DFT results

GaAs, vacancy–Si complex (V_As–Si_As), charge 0, C1 symmetry, local vibrational mode: the 3rd highest of 3, mainly a stretch of Ga-Si by PBEsol at r2SCAN's lattice -> harmonic vibrational frequency (64-site supercell, single k-point) 339 cm⁻¹